[optB88-vdW] Zr3CuAl3Si2 in P31m, Zn on the Al site (Zn(Al)), 1 out of 9: DOS within ~0.4 eV of EF = 0.446 states/eV per atom
[GLLB-SC] CdCl2-type CdBr2, two-dimensional structure, 5-layer stack: calculated lowest direct bandgap = 4.942 eV [expt.: bulk CdBr2 (R-3m): band gap 4.47 eV]
[HSE03] Nb2W in I4/mmm, (001) surface, 9.7 Å film: calculated band gap = 0.00 eV
[r2SCAN meta-GGA] Ca4AlGa3O10 in C2: calculated density = 4.316 g/cc, mean NN distance = 1.965 Å, unit-cell edge length a = 15.67 Å, unit cell dimension b = 5.304 Å, unit-cell parameter c = 5.495 Å, lattice parameter β (conventional cell) = 110.3 deg
[MACE-MPA-0 (machine-learned potential)] CsGeBrI2 in P1, neutral Ge-site vacancy (V(Ge)), 30-atom cell, chemical potentials of the pure elements: defect formation energy = 1.21 eV
[PET-OMat-S (machine-learned potential)] CaMg5Ag2 in Immm: bulk modulus = 37 GPa
[PET-OMat-S+D3(BJ) (machine-learned potential)] In5GaPSb5 in Cm, Mg on the In site (Mg(In)) (site 1 of 5), 1 out of 15: substitutional energy = -0.09 eV
[r2SCAN meta-GGA] Hf5Se9Te in P3m1, Br on the Se site (Br(Se)) (site 1 of 9), 1 out of 27 (remark: doubtful: it includes the strain energy of another functional's geometry): substitutional energy = 0.13 eV
[vdW-DF2] Ir3S8 in R-3, Se substituting for S (4-fold site), 1 in 24: DOS within ~0.4 eV of EF = 0.328 states/eV per atom
[HSE06 hybrid DFT] InAlAsSb in Cm, neutral Sb-site vacancy (V(Sb)) (site 4 of 4), 32-atom cell, chemical potentials of the pure elements (remark: doubtful: it includes the strain energy of another functional's geometry): defect formation energy = 2.60 eV
[r2SCAN meta-GGA] InCu3Ga4O8 in Pmm2: unit-cell edge length a = 2.959 Å, unit cell dimension b = 11.92 Å, unit-cell parameter c = 5.155 Å
[r2SCAN meta-GGA] NiZnAl4(110) surface in I41/amd, 8.2 Å thin film: WF = 4.53 eV
[DFT (PBEsol)] CuBC4N4 in P-43m, As on the B site (As(B)), 1 out of 4: substitutional energy = 4.14 eV
[r2SCAN meta-GGA] Pb6SSe2Te3 in P1, neutral Pb-site vacancy (V(Pb)) (next to 2 Se and 4 Te), 24-atom cell, chemical potentials of the pure elements (remark: doubtful: it includes the strain energy of another functional's geometry): defect formation energy = 1.88 eV
[r²SCAN+SOC] CaMgScIn in F-43m, Ag substituting for Mg, 1 in 8: DOS within ~0.4 eV of EF = 0.564 states/eV per atom
[r2SCAN meta-GGA] RuCo2Ni2Al5 in Amm2: volume per atom = 12.0 Å³ per atom
[HSE06 hybrid DFT] NbPtPd4 in Cmmm, neutral Pt-site vacancy (V(Pt)), 36-atom cell, chemical potentials of the pure elements (remark: doubtful: it includes the strain energy of another functional's geometry): defect formation energy = 1.93 eV
[vdW-DF-cx] Mg7Sc in I4/mmm, neutral Sc antisite on the Mg site (Sc(Mg)) (next to 10 Mg and 2 Sc), 72-site supercell: DOS within ~0.4 eV of EF = 0.589 states/eV per atom
[SOGGA11] Ga5P4Sb in Cm, neutral Sb antisite on the P site (Sb(P)) (site 4 of 4), 30-site supercell: calculated energy gap between occupied and unoccupied states = 0.000 eV
[r2SCAN meta-GGA] In5Ga3As8 in P3m1, neutral As-site vacancy (V(As)) (next to 4 In), 32-site supercell (remark: doubtful): total magnetic moment per cell = 0.339 μ_B, maximum site-projected spin moment = 0.025 μ_B
[r2SCAN meta-GGA] CaAuZnGa2 in Imm2, neutral Ca antisite on the Ga site (Ca(Ga)) (4-fold site), 25-site supercell: average displacement of first-nearest-neighbor atoms away from the defect site = 0.180 Å, largest atomic shift in the host crystal = 0.298 Å
[vdW-DF3-opt2] Ag6Cu3Al2In in C2/m: DOS within ~0.4 eV of EF = 0.307 states/eV per atom
[DFT-LDA] PtAu15 in P-6m2: DOS within ~0.4 eV of EF = 0.297 states/eV per atom
[MACE-MPA-0 (machine-learned potential)] TiRu4Si2Ge in Pmmm: Hill shear modulus = 123.3 GPa, VRH-averaged elastic modulus E = 321.6 GPa, Γ-point frequency of the computational cell's topmost phonon branch = 341.3 cm⁻¹, mixing energy relative to TiRu4Si3 and TiRu4Ge3 in the Pmmm structure = 4.391 meV per atom, isotropic Poisson ratio (VRH) = 0.304, longitudinal wave velocity of the polycrystalline aggregate = 6.941 km s⁻¹